First-principles data

An Al atom (in C2H5Al; bonded to 2 C, and to 2 O of the surface) of the adsorbed product of the step O-AlMe2* + O → O-AlMe(CH2)* + OH (earlier: AlMe3 monomer binds at O-H and loses Me as CH4) on hydroxylated α-Al2O3(0001) slab carrying 15.3 bridging OH groups per square nanometer of surface (coverage 0.73 per nm²) was studied in r2SCAN ΔSCF on r2SCAN+rVV10 geometries (remark: not checked against measurements; the product may have lower forms), where its Al 2p3/2 CLS (ref. Al bonded to 3 C in TMAl gas) equals -2.08 eV, its initial-state component of the Al 2p3/2 core-level shift (CLS) with respect to Al bonded to 3 C in the free AlMe3 molecule equals -1.05 eV and its final-state (screening) contribution to the Al 2p3/2 core-level shift relative to Al bonded to 3 C in gaseous AlMe3 equals -1.03 eV.